DFT results

## orthorhombic NiAu₆Cu₅ in #71
DFT-r2SCAN results
ΔHf: -0.03 eV/atom

## monoclinic LiAuP₂ in #12
DFT (LDA) results
remark: doubtful: it includes the strain energy of another functional's geometry
ΔHf: -0.25 eV/atom

## Mn2IrO4 in Cmmm
vdW-DF-cx results
ΔHf: -1.29 eV/atom

## ZrTi2N4 in Cmcm
MACE-MPA-0 (machine-learned potential) results
ΔHf: -1.50 eV/atom

## Hg3Zn3S4Te2 in Cm
DFT-r2SCAN results
ΔHf: -0.44 eV/atom

## monoclinic Zr₂TiMoSe₈ in #12, isolated sheet, thickness 1 layer
rVV10 results
ΔHf: -0.86 eV/atom

## monoclinic Y₂ZnSn in #11
DFT-PBEsol results
ΔHf: -0.61 eV/atom

## TlHgAsS3 in Cmce
SevenNet-0 (machine-learned potential) results
ΔHf: -0.23 eV/atom

## tetragonal HfPdZn₄ in #123
PET-OMAD-S (machine-learned potential) results
ΔHf: -0.29 eV/atom

## tetragonal Ca₄InSb in #123
DFT-r2SCAN results
ΔHf: -0.74 eV/atom

## monoclinic Mg₄Zr₂Ag₃AuGa₄ in #6
DFT-PBEsol results
ΔHf: -0.34 eV/atom

## tetragonal MgRu₂Ge₂ in #139
DFT-HSE06 results
remark: doubtful: it includes the strain energy of another functional's geometry
ΔHf: -0.35 eV/atom